Simulation summary

* hydroxylated β-Ga2O3(010), with 5.8 terminal OH and 5.8 bridging OH per nm², reaction O-H* + Sn(iPr)(NMe2)3 → O-Sn(iPr)(NMe2)2* + HNMe2 (first ligand exchange), 1.37 nm² cell: r2SCAN+rVV10 length of the new Sn-O bond in the product 1.97 Å
* hydroxylated wurtzite ZnO(0001) surface with a bridging OH density of 5.6 nm⁻², reaction O-SnMe3* + H2O → O-SnMe2(OH)* + CH4 (co-reactant's ligand exchange; following O-H* + SnMe4 → O-SnMe3* + CH4; the grafted Sn is bonded to one O of the surface), 1.08 nm² cell: r2SCAN+rVV10 (remark: the polar slab has an unscreened field) length of the new Sn-O bond in the product 2.01 Å, length of the new H-O bond in the product 0.97 Å